RPBE//r2SCAN+rVV10 predicts that a full inhibitor layer of 2,2,6,6-tetramethyl-3,5-heptanedione (enol) (bound by Hthd → C11H19O2* + ½ H2) on clean Ru(0001) surface (1.57 nm² cell, 1.9 molecules per nm²) (remark: r2SCAN+rVV10 missed its lab check on layers' densities and losses) has a mean ΔE_rxn per molecule of 1.94 eV and a re-adsorption reaction energy of the least strongly bound molecule of 3.20 eV.
r2SCAN+rVV10 gives a 5-atom Rh cluster on Ti(0001) (lowest form found, unreacted with the surface) (remark: this method missed its lab check; a larger cell may hold a lower, longer shape; the slab's magnetism may be an artefact) a −E_form per atom of the adsorbed cluster, relative to isolated adatoms (positive = stable) of 0.25 eV, a dissociation energy for loss of one atom as an isolated adatom of 0.28 eV, a formation energy per atom with respect to bulk metal of -0.77 eV, an Eb/n relative to isolated gas-phase atoms (positive = bound) of 6.56 eV and a dissociation energy into adsorbed 3-atom and 2-atom clusters of 0.28 eV.
PBEsol predicts that rhodium atoms randomly occupying aluminum lattice sites in rhodium aluminide (Pm-3m, No. 221) (2.8 per 100 lattice sites, or 6% of the Al sites) has an RMS atomic displacement from lattice sites of 0.05 angstrom and a largest principal strain against the perfect crystal at equal volume (in any cell, uncertain by up to 2 points) of 0.4 %.
optB88-vdW//r2SCAN+rVV10 predicts that the reaction N-H* + LaCp3 → N-La(C5H5)2* + CpH (LaCp3 = tris(cyclopentadienyl)lanthanum) on amorphous Si3N4 with 4.3 NH2 and 4.3 NH per nm² (1.16 nm² cell) (remark: r2SCAN+rVV10 missed its lab check on barriers; crowded by its periodic images; its edge-sharing tetrahedra may be unusually reactive; one patch of a glass that a learned potential made; the slab has a lower form) has a ΔE‡ (from the adsorbed state) of 0.97 eV and an ETS − E(separated reactants) of -0.77 eV.
RPBE//rev-vdW-DF2 predicts that an adlayer of hfac on Cu(111) (1.41 nm² cell, hfac: hexafluoroacetylacetonate) (remark: not checked against measurements; lies above a mixture of thinner and denser layers in rev-vdW-DF2) has an average formation energy per adsorbate at a coverage of 1.4 nm⁻², relative to gas-phase H2O, CH4, HF and H2 of 12.19 eV.
transition-state theory on r2SCAN+rVV10 gives the reaction C5H13O2Si* + H2O → C5H14O2Si + OH* at a full inhibitor layer of trimethoxy(propyl)silane (bound by Si(nPr)(OMe)3 → SiC5H13O2* + CH2O* + ½ H2; 2.0 per nm²) on bare W(110) (1.48 nm² cell, gas at 10 Pa) (remark: this method missed its lab check on layers' densities and losses; a higher saddle may lie on the way; the loss may only thin the layer; the reference surface relaxed to a lower form) a log10 of the net rate per site in s⁻¹ at 150 °C, ignoring competing reactions of -0.1, a log10 of the net rate per site in s⁻¹ at 250 °C, ignoring competing reactions of 1.7, a log10 of the net rate per site in s⁻¹ at 350 °C, ignoring competing reactions of 2.4 and a log10 of the net rate per site in s⁻¹ at 450 °C, ignoring competing reactions of 2.3.
HSE06 on r2SCAN geometries predicts that an In atom (bonded to 5 O; 3.32 Å from the defect) at interstitial H (charge +1; as a hydroxyl; nearest metals Ga at 2.4 Å, In at 2.6 Å, Zn at 2.6 Å, Ga at 2.8 Å and In at 3.1 Å) in amorphous mixed oxide of indium, gallium and zinc in the atomic proportions 3:2:1 (remark: such values missed their lab check, which had only other elements; a learned potential made the glass) has a C_Q (e²qQ/h) of ¹¹⁵In of -216 MHz.
LAK on r2SCAN geometries predicts that an In atom (bonded to 5 O; 2.85 Å from the defect) at interstitial H (charge -1; as a hydroxyl; nearest metals In at 2.5 Å, In at 2.8 Å, In at 2.8 Å, Ga at 2.8 Å and Zn at 2.9 Å) in amorphous mixed oxide of indium, gallium and zinc in the atomic proportions 10:1:1 (remark: such values missed their lab check, which had only other elements; a learned potential made the glass; it may ionize in a larger cell; metals trap two of the electrons, and in HSE06 such forms are almost never as stable as charge +1; includes a lasting rearrangement of the glass) has a C_Q (e²qQ/h) of ¹¹⁵In of 254 MHz.
RPBE//rev-vdW-DF2 gives cod adsorbed on Ir(211) (cod: 1,5-cyclooctadiene) (remark: the same calculation in rev-vdW-DF2 missed its lab check) an adsorption energy (negative values indicate binding) of -1.50 eV and a formation energy relative to CH4(g) and H2(g) of 7.80 eV.
r2SCAN+rVV10 gives polar orthorhombic (Pca21) ZrO2 with Al on 6.25% of the cation sites, Y on 6.25% of the cation sites and compensating vacancies on 3.12% of the O sites (stress-free, one quasi-random Zr28Al2Y2O62 cell) (remark: not checked against measurements; a more distorted form of the stress-free polar phase is lower) a calculated bandgap (counting any defect levels) of 3.79 eV.
r2SCAN molecular dynamics predicts that one impact of a neutral 4 eV Xe atom on clean Pt(111) surface (incident at 45° from the normal, on a line that passes 1.71 Å from Pt at the top and 0.47 Å from Pt at the top, slab at 0 K) (remark: one trajectory, not a mean) has a kinetic energy of the remaining atoms at the end of the simulation (496 fs) of 0.41 eV, a ΔPE at the last time step (496 fs) of 0.56 eV and an energy lost to the surrounding solid (modeled as damping) by the end of the simulation at 496 fs of 0.36 eV.
PBE0-D3(BJ) predicts that gaseous CHCCHCHCCH has a permanent dipole moment of 0.00 D, an energy of the highest occupied molecular orbital (HOMO) of -6.90 eV, a calculated HOMO-LUMO gap of 5.08 eV, a zero-point correction of 186.1 kJ mol⁻¹ and a standard molar entropy at 298 K of 316 J/(mol K).
PBE0-D3(BJ)//ωB97X-D3(BJ) gives gaseous MoMeCl3 (name: trichloro(methyl)molybdenum) (remark: not checked against measurements) a vertical ionization potential of 8.60 eV, an adiabatic ionization energy of 8.40 eV, a vertical electron affinity of 1.53 eV, an electron affinity (adiabatic) of 2.25 eV and an anion VDE of 2.97 eV.
r2SCAN predicts that a V_O–2F complex near the a-SiO2/a-InGaZnO4 interface in model 2 (0.5 Å into the amorphous InGaZnO4 from interface 1) (remark: one site in one model; shallow levels aren't counted) has a lowest-formation-energy charge state across the whole amorphous InGaZnO4 band gap of 0.00 e.
ωB97X-V predicts that the transition state of the gas-phase reaction MoOF4 + B(OH)(OSiH3)2 → Mo(OB(OSiH3)2)(OH)F4 (singlet path; second reactant: a molecular model of boron's hydroxyl; surface modeled: silica) has a magnitude of the imaginary vibrational frequency of 1261 cm⁻¹ and a sum of Hirshfeld charges on the atoms of the first reactant of 0.04 e.
CCSD(T)//ωB97X-D3(BJ) gives gaseous GeMe(NH2)2 (name: diamido(methyl)germanium) (remark: not checked against measurements) a vertical ionization potential of 6.98 eV, an adiabatic ionization energy of 5.86 eV, a vertical electron affinity of 0.69 eV, an electron affinity (adiabatic) of 1.43 eV and an anion VDE of 2.33 eV.
r2SCAN+rVV10 predicts that a C atom (in C5H5Mg; bonded to H, 2 C and Mg; one of 5 alike) of reacted MgCp2 (split into C5H5Mg (on Co) and C5H5 (on Co)) on clean Co(0001) surface (coverage 1.19 per nm²) (remark: other products may be lower) has a carbon–hydrogen bond length of 1.08 angstrom, an internuclear distance of the carbon-carbon bond of 1.42 angstrom, a carbon–magnesium bond length of 2.34 angstrom and a height relative to the topmost heavy atom of the surface before adsorption of 4.3 angstrom.
r2SCAN gives N at an interstitial site of the (101)[010] STGB in θ-CuAl2 (1.08 solute atoms per nm²) (remark: a lower structure of the clean boundary exists) a nearest-neighbour N–Al spacing (minimum) of 1.88 angstrom and a solute-induced expansion normal to the boundary (relative to the clean boundary) of 0.00 angstrom.
transition-state theory on rev-vdW-DF2//r2SCAN+rVV10 predicts that the reaction OH* + MeSH → SMe* + H2O (MeSH = methanethiol) on amorphous HfO2 with 6.7×10¹⁴ OH/cm² (1.19 nm² cell, gas at 10 Pa) (remark: this method missed its lab check on sticking probabilities; an unconfirmed saddle; one patch of a glass that a learned potential made; the product isn't quite the equation's; the saddle may be that of another motion; with estimated vibrations) has a log10 of the net rate per site in s⁻¹ at 150 °C, ignoring competing reactions of 1.6, a log10 of the net rate per site in s⁻¹ at 250 °C, ignoring competing reactions of 1.9, a log10 of the net rate per site in s⁻¹ at 350 °C, ignoring competing reactions of 1.8 and a log10 of the net rate per site in s⁻¹ at 450 °C, ignoring competing reactions of 1.7.
PBE0-D3(BJ)//ωB97X-D3(BJ) gives the gas-phase dissociative ionization e⁻ + CH2=CF → C2HF + H⁺ + 2 e⁻ (parent molecule: 1-fluorovinyl radical) (remark: not checked against measurements) a reaction threshold energy from thermochemistry at 0 K of 15.96 eV.
HSE06 ΔSCF on r2SCAN+rVV10 geometries predicts that a surface N atom (bonded to Al, and to W of the adsorbate; accepting an H bond from N; level with the adsorbate-free surface's top heavy atom) beside the adsorbed product of the step N-H* + WF6 → N-WF5* + HF on AlN(10-10) with one NH2 on each surface Al atom and one H on each surface N atom (coverage 1.08 per nm²) (remark: its lab check passed, but had no case like this; the product may have lower forms) has a BE(N 1s) relative to E_vac of the surface prior to adsorption (single-line experimental calibration) of 400.73 eV and a N 1s chemical shift referenced to the substrate's own N 1s line of -0.21 eV.
LAK ΔSCF on r2SCAN geometries gives the mean line of the regular Ti atoms inside the electrode in a stack of TiN(001)/a-Al2O3/TiN(001) MIM structure with 5.2 added oxygen atoms per nm² (remark: one small model of the interface; the stack has a lower, rebuilt form) a Fermi-level-referenced Ti 2p3/2 binding energy (calibrated with one measured line) of 454.91 eV.
optB88-vdW//rev-vdW-DF2 predicts that MoOI2(ads) on Mo(110) (remark: the same calculation in rev-vdW-DF2 missed its lab check on binding energies; some starts fell apart, so it may be short-lived) has a ΔG_ads (harmonic approximation, 200 °C, 10 Pa) of -4.58 eV, a ΔG_ads (harmonic approximation, 300 °C, 10 Pa) of -4.27 eV and a ΔG_ads (harmonic approximation, 400 °C, 10 Pa) of -3.97 eV.
HSE06 on r2SCAN geometries predicts that an In atom (bonded to 5 O; 3.72 Å from the defect) at an O vacancy holding two H (charge +2; as one H on metal and a hydroxyl; the missing O was bonded to 1 In and 3 Zn; nearest metals Zn at 1.8 Å, In at 2.0 Å, Zn at 2.4 Å, Zn at 2.4 Å and In at 3.6 Å) in amorphous mixed oxide of indium, gallium and zinc in the atomic proportions 5:1:6 (remark: such values missed their lab check, which had only other elements; a learned potential made the glass; includes a lasting rearrangement of the glass) has a C_Q (e²qQ/h) of ¹¹⁵In of 113 MHz.